{"formula": "H-adsorbed NbN(100) (θ = 15.5 H/nm², initially adsorbate-free surface)", "case": "in-plane supercell area: 0.78 nm2", "xc": "r²SCAN+rVV10", "remark": "a rebuilt layer, which a real surface needn't reach; from a provisional projection", "average ICOHP of the H-N bonds for added H coordinated to 1 N [eV]": -8.85, "mean H-N bond order (ICOBI) for added H bonded to 1 N": 0.85}
{"formula": "(10-10)-oriented β-phase Si3N4, starting from a bare surface, with 1.5 adsorbed H per square nanometer", "case": "in-plane supercell area: 1.32 nm2", "xc": "r²SCAN+rVV10", "remark": "from a provisional projection", "average ICOHP of the H-N bonds for added H coordinated to 1 N [eV]": -8.61, "mean H-N bond order (ICOBI) for added H bonded to 1 N": 0.81}